DFT results

crystal	space group	system	method	remark	formation energy [eV]
VCu5Al2	Pmmm	neutral Cu-on-V antisite, 32-atom cell, from the pure elements	PET-OMat-S (machine-learned potential)	-	-0.35
monoclinic Cu2Pt7Ca3	C2/m	neutral Ca vacancy (16-fold site), 36-atom supercell, referenced to the pure elements	PET-MAD-S 1.6 (machine-learned potential)	-	3.53
tetragonal NbZr3HfN5	I4mm	neutral C in an interstitial position, 50-atom supercell, referenced to the pure elements	SevenNet-l3i5 (machine-learned potential)	-	5.82
rhombohedral Sn3Ag4Se8	R-3m	neutral Se-on-Sn antisite defect, 30-atom supercell, referenced to the pure elements	DFT-LDA	doubtful: it includes the strain energy of another functional's geometry	1.68